First-principles data

When ScAuSnS<sub>2</sub>Se(010) in Cmcm (21.0 Å slab) is calculated with r2SCAN, the ionization potential is 4.90 eV. We ran MS-PBEl on Cd replacing In (Cd<sub>In</sub>) in AgInSn in F-43m (1 in every 8 substituted) (remark: doubtful) and found that its density of states within about 0.4 eV of the Fermi level is 0.370 states/eV per atom. When Se replacing P (Se<sub>P</sub>) in ordered Mg<sub>0.5</sub>Hg<sub>0.5</sub>SnP<sub>2</sub> in I-4 (1 in every 16 substituted) is calculated with HSE06, the calculated widest gap near the Fermi level is 1.092 eV and the calculated gap between filled and empty levels is 0.000 eV. We ran LDA on the (110) surface of Fe3PtNi2 in P4/mmm (5.5 Å film) (remark: doubtful: it includes the strain energy of another functional's geometry) and found that its surface energy is 3.13 J/m2. When Sc<sub>2</sub>Fe<sub>2</sub>CSn<sub>2</sub>(010) in C2/m (8.4 Å slab) is calculated with vdW-DF (remark: doubtful: it includes the strain energy of another functional's geometry), the surface energy is 1.36 J/m2. We ran r2SCAN on Mg<sub>2</sub>Rh<sub>3</sub>Si(010) in Cmmm (19.0 Å slab) and found that its density of states within about 0.2 eV of the Fermi level is 0.295 states/eV per atom. We ran rMS-RPBEl on LaOsGe<sub>3</sub>(100) in I4mm (8.8 Å slab) (remark: doubtful) and found that its density of states within about 0.2 eV of the Fermi level is 0.515 states/eV per atom. When the (10-10) surface of TiMn2O6 in P-31m (8.3 Å film) is calculated with r2SCAN (remark: not the ground state), the surface energy is 1.99 J/m2. We ran rVV10 on Hf<sub>3</sub>S<sub>3</sub>Se<sub>2</sub>Te in R3 and found that its hole mass (harmonic mean over directions) is 0.266 m_e, its shear modulus (Hill average) is 22.00 GPa, its Young's modulus (Hill average) is 54.46 GPa, its elastic constant C11 is 114.5 GPa and its elastic constant C12 is 23.96 GPa. When MgGa<sub>2</sub> in I4/mmm is calculated with HSE06, the density of states within about 0.4 eV of the Fermi level is 0.352 states/eV per atom. When Ta<sub>2</sub>Fe<sub>3</sub>Ga(10-10) in P6<sub>3</sub>/mmc (8.3 Å slab) is calculated with HSEsol, the density of states within about 0.2 eV of the Fermi level is 0.477 states/eV per atom, the spin polarisation near the Fermi level is 11.06 % and the largest spin moment on one atom is 3.244 μB. When Ir3Pt in R-3m is calculated with LDA, the density of states within about 0.2 eV of the Fermi level is 1.114 states/eV per atom and the mean Fermi velocity is 5.176 10⁵ m/s. We ran PBEsol on RbGeSbBr<sub>6</sub>(11-20) in P312 (10.8 Å slab) and found that its ionization potential is 6.26 eV. When a neutral Se-on-Hg antisite (Se<sub>Hg</sub>) in HgZn<sub>2</sub>Se<sub>2</sub>Te in P3m1 (supercell size: 24 atoms) is calculated with r²SCANh, the calculated widest gap near the Fermi level is 1.267 eV and the calculated gap between filled and empty levels is 1.267 eV. When Pt<sub>6</sub>Ni<sub>5</sub>Si(010) in Cmmm (5.8 Å slab) is calculated with PBEsol, the work function is 5.38 eV. When a neutral Sc vacancy in YSc2Hf3N6 in C2/m (36-atom cell) is calculated with PBEsol, the density of states within about 0.4 eV of the Fermi level is 0.202 states/eV per atom.